DFT results

With transition-state theory on r²SCAN+rVV10, we obtain for the reaction Hf(NMe2)4 → C8H23HfN4* + H* (by C-H scission; Hf(NMe2)4 = tetrakis(dimethylamido)hafnium) at a full inhibitor layer of 2,2,6,6-tetramethyl-3,5-heptanedione (enol) (bound by Hthd → C11H19O2* + ½ H2; 1.9 per nm²), less one molecule per cell, on clean (0001) facet of Ru (at a gas pressure of 10 Pa, in a 1.57 nm² simulation cell) (remark: not checked against measurements; with estimated vibrations) an Arrhenius activation energy at 250 °C, relative to the adsorbed state of 0.36 eV, a lg(A/s⁻¹) for the forward reaction of the adsorbed reactant, T = 250 °C of 13.1, a log10 of the surface reaction rate constant relative to the adsorbed state, k in s⁻¹, T = 250 °C of 9.6, a log10 k_r (reverse reaction, k_r in s⁻¹) at 250 °C of 8.2 and a lg of the reactive collision probability at the surface at 250 °C of -1.7.

With r²SCAN+rVV10//rev-vdW-DF2, we obtain for surface decomposition of MoI2* to MoI* + I* on the Si termination of Mo3Si(110) (remark: this method puts whole depositions too far uphill) a Δ_rE for separately adsorbed species of 0.50 eV.

Calculations on rock-salt ScS (Fm-3m) (r2SCAN structure) with LAK yield an average Fermi velocity of 7.93 ×10⁵ m/s.

With r²SCAN-D4/SMD//B3LYP-D4 with no outer waters, we obtain for the aqueous conversion of [Cu(C4H4O6)(H2O)2]⁻ (roughly seesaw, singlet, ligand bound by 2 alcohol OH, protonated at coordinated alcohol O ×2) to [Cu(C4H4O6)(H2O)2]⁻ (seesaw, singlet, ligand bound by 1 alcohol OH and 1 carboxyl O, protonated at alcohol O and coordinated alcohol O) (ligand, in any protonation state: L-tartrate) (remark: not checked against measurements) a change in standard Gibbs free energy at 25 °C of -3.6 kJ mol⁻¹.

With DFT-LDA, we obtain for polar orthorhombic ZrO2 (space group Pca2_1) with 3.12% of the cations replaced by Ba and 6.25% by Ta (fully relaxed Zr29Ta2BaO64 supercell, one special quasi-random structure) (remark: not checked against measurements) a lattice parameter a of 5.227 Å, a unit-cell dimension along the b axis of 5.032 Å and a c-axis length of 5.047 Å.

Calculations on [Pd(SO4)(H2O)3](aq) (square planar, singlet, ligand bound by 1 sulfuryl O; ligand, in any protonation state: sulfate) with ωB97M-V/SMD//B3LYP-D4 with no outer waters yield a HOMO energy of -10.039 eV, a LUMO energy (may be a diffuse state) of -0.621 eV, a Gibbs energy of solvation in a continuum solvent of -302.6 kJ mol⁻¹ and a dipole moment μ of 24.45 D.

With r²SCAN, we obtain for the O self-interstitial adjacent to a H interstitial defect in HfO2 (Pca2_1) (most favourable atomic arrangement for each defect charge) (remark: not checked against measurements) a trap level E_t − E_v (-/3-) of 3.45 eV, a dε(-1/-3)/dP, referenced to the VBM of 6 meV/GPa and a pressure coefficient of the (-1/-3) transition level relative to the conduction band, as depth below the CBM of 5 meV/GPa.

With LAK on r²SCAN geometries, we obtain for an In atom (neighbours O at 2.07, 2.09, 2.13, 2.20 and 2.29 Å; H at 2.38 Å; nearest metal In at 2.92 Å; 2.38 Å from the defect) at interstitial H (charge 0; as H on metal; nearest metals Zn at 1.7 Å, In at 2.4 Å, Zn at 3.0 Å, In at 3.2 Å and Zn at 3.2 Å) in amorphous In-Ga-Zn oxide (In:Ga:Zn = 4:2:3) (remark: a learned potential made the glass; the structure isn't a minimum in HSE06; the isotropic part lacks core polarization; this form is never the stable one in HSE06) a ¹¹⁵In isotropic hyperfine coupling constant of -108 MHz, a ¹¹⁵In hyperfine coupling tensor principal component (smallest in magnitude) of -93.0 MHz, a principal value of A(¹¹⁵In) with the second-largest magnitude of -114 MHz and a largest-magnitude principal value of the ¹¹⁵In hyperfine tensor of -116 MHz.

With r²SCAN+rVV10, we obtain for a freestanding Hf0.5Zr0.5O2 membrane with (001) faces and 8 cation layers, derived from the tetragonal P42/nmc polymorph (indexing cell: 3.6 × 3.6 × 5.2 Å, cation order: alternating Hf/Zr planes, adsorbates: none) (remark: not checked against measurements; the k-mesh can miss a band edge) a two-surface average ionization energy (IE) of 7.62 eV, a χ (mean of both faces) of 3.55 eV and a theoretical band gap (counting any surface states) of 4.07 eV.

With GGA-PBEsol, we obtain for the open step along [11-2] on the (111) surface of CoSi2 (fluorite structure, unreconstructed, terrace ending in a whole Si-Co-Si layer, one layer high, from the vicinal (375) surface with terraces 9.4 Å wide, third lowest-energy edge termination in PBEsol at midway chemical potentials, whose least coordinated atom is Co with 4 neighbours, with 1 fewer Si atom per period than the crystal and its terraces would have, mean over the Co atoms with 7 neighbours within 2.76 Å) a z − z_bulk (z along the outward normal of the vicinal surface) of 0.04 Å, a mean signed deviation of bond lengths from their bulk values of -0.3 % and a centre of the occupied d band (ε_d − E_F) of -2.18 eV.

Calculations on the reaction butanal → C4H7O* + H* (as an enolate) on amorphous TiO2 with 4.1 OH per nm² (1.46 nm² cell, gas at 10 Pa) with transition-state theory on r²SCAN+rVV10 (remark: this method missed its lab check on sticking probabilities; a by-product's leaving isn't counted; one patch of a glass that a learned potential made; the product can fall back, so it assumes a further step that takes 1 s; with estimated vibrations) yield a log10 of the net rate per site in s⁻¹ at 150 °C, for this reaction in the absence of competing ones of -8.6, a log10 of the net rate per site in s⁻¹ at 250 °C, for this reaction in the absence of competing ones of -9.5, a log10 of the net rate per site in s⁻¹ at 350 °C, for this reaction in the absence of competing ones of -10.3 and a log10 of the net rate per site in s⁻¹ at 450 °C, for this reaction in the absence of competing ones of -10.8.

Calculations on the reaction Ru(tmm)(CO)3 → Ru(tmm)(CO)2* + CO* (Ru(tmm)(CO)3 = tricarbonyl(trimethylenemethane)ruthenium) at a full inhibitor layer of trichloro(propyl)silane (bound by Si(nPr)Cl3 → SiC3H7Cl2* + Cl*; 2.0 per nm²), less one molecule per cell, on clean (111) facet of Cu (at a gas pressure of 10 Pa, in a 1.48 nm² simulation cell) with transition-state theory on optB88-vdW//r²SCAN+rVV10 (remark: not checked against measurements; a higher saddle may lie on the way; the inhibitors move aside, over an unknown barrier; the product can fall back, so it assumes a further step that takes 1 s; with estimated vibrations) yield a log10 of the net rate per site in s⁻¹ at 150 °C, for this reaction in the absence of competing ones of -1.2, a log10 of the net rate per site in s⁻¹ at 250 °C, for this reaction in the absence of competing ones of -3.5 and a log10 of the net rate per site in s⁻¹ at 350 °C, for this reaction in the absence of competing ones of -5.0.

With r²SCAN, we obtain for antipolar orthorhombic (Pbca) HfO2 doped with 3.12 cat.% Ba, charge-compensated by oxygen vacancies on 1.56% of the O sites (epitaxial constraint: polar phase (001), biaxial strain 0%, orientation of lowest energy for this phase, 1 SQS, Hf31BaO63) (remark: not checked against measurements) a film energy relative to the polar orthorhombic phase (Pca2_1) film of -16.4 meV per formula unit.

With rev-vdW-DF2//PBE0-D3(BJ), we obtain for the gas-phase reaction WO2 → WO + O (remark: not checked against measurements; spin-orbit coupling is treated only roughly; a ground state's spin is unsure) a heat of reaction, ΔH, at 298 K of 724.9 kJ mol⁻¹.

With r²SCAN ΔSCF, we obtain for an In atom (neighbours O at 2.05, 2.12, 2.18, 2.23, 2.27 and 2.35 Å; nearest metal Zn at 3.07 Å) in amorphous oxide with a metal composition of In:Ga:Zn = 3:1:2 (pristine structure from quench run 6) (remark: not checked against measurements; a learned potential made the glass) a ΔE_B(In 3d) with respect to the pristine-film In average of -0.09 eV.

Calculations on the second intermediate in the aqueous cleavage of the Si-N bond of Si(NH2)(OH)2-NHSiH3 (a cluster model of silicon nitride) by HF with H3O⁺ (3 further explicit waters, etchant at 1 mol/L, its parts already together, associative path; at this point: adduct) with B3LYP-D4/C-PCM yield a Si-N bond distance (bond to the leaving group) of 1.945 Å, a silicon–fluorine distance in the new bond of 1.637 Å and an entering group–reaction centre–leaving group bond angle of 88 deg.